{"compound": "diamond cubic elemental silicon", "space_group": "Fd-3m, cubic", "system": "Si self-interstitial next to substitutional Ge, M_tot = 1 μ_B at q = +1, M_tot = 0 μ_B at q = 0, metastable state at q = +1", "method": "HSE", "remark": "it has rearranged away from the named sites; one charge is never the lowest (negative U); such values missed their lab check", "emission FWHM at 0 K for electron capture in charge state +1 [eV]": 0.13}
{"compound": "w-aluminium nitride", "system": "Sr-for-Al substitution, M_tot = 3 μ_B at q = +2, M_tot = 2 μ_B at q = +1, metastable state at q = +1", "method": "r²SCAN", "remark": "the spin is unsure; one charge would lose its carrier to a band; such values missed their lab check", "emission FWHM at 0 K for electron capture in charge state +2 [eV]": 0.37}
{"compound": "rhombohedral lanthanum aluminium oxide", "system": "Cu-for-Al substitution, total magnetic moment 1 μB for q = -1 and 0 μB for q = -2", "method": "DD-r2SCAN", "remark": "such values missed their lab check", "photoluminescence linewidth at 0 K for recombination of a valence-band hole with the defect in charge state -2 [eV]": 0.56}
{"compound": "4H-carborundum", "system": "Si antisite on the C site next to a Mg-for-Si substitution, on the quasi-cubic site of C and the quasi-cubic site of Si, net spin 0 μB at charge 0 and 1 μB at charge -1", "method": "HSE", "remark": "such values missed their lab check", "emission FWHM at 0 K for electron capture in charge state 0 [eV]": 0.36, "photoluminescence linewidth at 0 K for recombination of a valence-band hole with the defect in charge state -1 [eV]": 0.33}